| Compound | Symmetry | Case | Method | Remark | Result |
|---|---|---|---|---|---|
| Zr2Ga | No. 140 | - | LDA | - | density of states within about 0.2 eV of the Fermi level 0.934 states/eV per atom |
| WVO4 | Cmmm | (010) surface, 6.9 Å film | PBE | - | density of states within about 0.2 eV of the Fermi level 0.504 states/eV per atom; spin polarisation near the Fermi level 38.70 %; largest spin moment on one atom 1.715 μB |
| ordered PtGe0.5Si0.5 | - | thin (100)-oriented layer, roughly 7 angstroms thick, using the ordered phase's crystallographic axes, outermost germanium atoms replaced by tin | PBE | - | density of states within about 0.2 eV of the Fermi level 0.385 states/eV per atom |
| MnCoAl2 | No. 123 | - | PBE | - | density of states within about 0.2 eV of the Fermi level 0.446 states/eV per atom; mean Fermi velocity 3.836 10⁵ m/s; spin polarisation near the Fermi level -1.97 %; largest spin moment on one atom 2.257 μB |
| HfTaS2Te2 | No. 10 | - | rVV10 | - | density of states within about 0.2 eV of the Fermi level 0.485 states/eV per atom |
| LiAl3 | No. 139 | (1 0 0)-oriented surface, d_slab = 6.1 Å | PBE | - | density of states within about 0.2 eV of the Fermi level 0.345 states/eV per atom |
| Fe5CoNi2 | No. 35 | - | vdW-DF-cx | - | density of states within about 0.2 eV of the Fermi level 1.045 states/eV per atom; spin polarisation near the Fermi level -17.53 %; largest spin moment on one atom 2.567 μB |
| Al3Ni | No. 221 | (1 1 1)-oriented surface, d_slab = 6.7 Å | r2SCAN+rVV10 | - | density of states within about 0.2 eV of the Fermi level 0.436 states/eV per atom |
| CeLaAl2Si2 | Imm2 | (010) surface, 4.3 Å film | PBEsol | - | density of states within about 0.2 eV of the Fermi level 1.627 states/eV per atom; spin polarisation near the Fermi level 59.17 %; largest spin moment on one atom 0.896 μB |
| Pt3Se4Te2 | No. 156 | 2D sheet, 1-layer | LDA | - | density of states within about 0.2 eV of the Fermi level 0.284 states/eV per atom |
| Ba3Al2Si2 | No. 71 | (1 0 0)-oriented surface, d_slab = 10.6 Å | r2SCAN+rVV10 | - | density of states within about 0.2 eV of the Fermi level 0.854 states/eV per atom |
| delafossite PdCoO2 | R-3m | - | r2SCAN | doubtful | density of states within about 0.2 eV of the Fermi level 0.119 states/eV per atom |
| Co | - | thin (111)-oriented layer, ~8 Å thick, outermost Co replaced by Ru | revPBE | - | density of states within about 0.2 eV of the Fermi level 1.533 states/eV per atom; spin polarisation near the Fermi level -10.32 %; largest spin moment on one atom 1.290 μB |
| TiOBr | No. 59 | 2D sheet, 1-layer | rev-vdW-DF2 | - | density of states within about 0.2 eV of the Fermi level 0.521 states/eV per atom |
| FeVS2Te2 | No. 8 | - | PBE+D3(BJ) | - | density of states within about 0.2 eV of the Fermi level 0.507 states/eV per atom; spin polarisation near the Fermi level -3.38 %; largest spin moment on one atom 1.131 μB |
| In2GaTe3 | Immm | (100) surface, 6.5 Å film | r2SCAN | - | density of states within about 0.2 eV of the Fermi level 0.495 states/eV per atom |
| MnBiInTe4 | No. 160 | - | LDA | - | density of states within about 0.2 eV of the Fermi level 0.399 states/eV per atom; spin polarisation near the Fermi level 11.81 %; largest spin moment on one atom 4.454 μB |
| gamma-TiCu | P4/nmm | (001) surface, 11.8 Å film | BLYP | - | density of states within about 0.2 eV of the Fermi level 1.173 states/eV per atom |
| Li2CuO2 | Immm | (010) surface, 5.5 Å film | PBE | - | density of states within about 0.2 eV of the Fermi level 0.688 states/eV per atom |
| NiAs-type SnCu | P63/mmc | (10-10) surface, 10.9 Å film | PBE | doubtful | density of states within about 0.2 eV of the Fermi level 0.454 states/eV per atom |
| MnP-type NiSi | Pnma | (100) surface, 5.1 Å film | RPBE | - | density of states within about 0.2 eV of the Fermi level 0.782 states/eV per atom |
| TiRuSi | No. 62 | (0 0 1)-oriented surface, d_slab = 3.6 Å | r2SCAN | - | density of states within about 0.2 eV of the Fermi level 0.909 states/eV per atom |
| SrAl4 | No. 139 | (1 0 0)-oriented surface, d_slab = 4.4 Å | PBE | doubtful | density of states within about 0.2 eV of the Fermi level 0.597 states/eV per atom |
| LiIn | No. 221 | (1 1 0)-oriented surface, d_slab = 14.2 Å | LDA | - | density of states within about 0.2 eV of the Fermi level 0.305 states/eV per atom |
| HfSTe | No. 12 | - | PBE+D3(BJ) | - | density of states within about 0.2 eV of the Fermi level 0.159 states/eV per atom |
| PdSn4 | No. 68 | (0 0 1)-oriented surface, d_slab = 12.8 Å | r2SCAN | - | density of states within about 0.2 eV of the Fermi level 0.427 states/eV per atom |
| Ta2NbC3 | No. 71 | - | PBE | - | density of states within about 0.2 eV of the Fermi level 0.322 states/eV per atom |
| Au | Fm-3m | (111) surface, 9.4 Å film | PBE | - | density of states within about 0.2 eV of the Fermi level 0.248 states/eV per atom |
| β-PdZn | No. 123 | (1 0 1)-oriented surface, d_slab = 17.7 Å | LDA | doubtful | density of states within about 0.2 eV of the Fermi level 0.277 states/eV per atom |
| NiCuAl | I4mm | (110) surface, 10.3 Å film | PBEsol | - | density of states within about 0.2 eV of the Fermi level 0.508 states/eV per atom |
| MoP2 | Cmc21 | (010) surface, 5.6 Å film | r2SCAN | - | density of states within about 0.2 eV of the Fermi level 0.501 states/eV per atom |
| MnP | - | (100) film, about 10 Å thick, with As for the outermost P | PBEsol | - | density of states within about 0.2 eV of the Fermi level 0.825 states/eV per atom; spin polarisation near the Fermi level -7.16 %; largest spin moment on one atom 2.248 μB |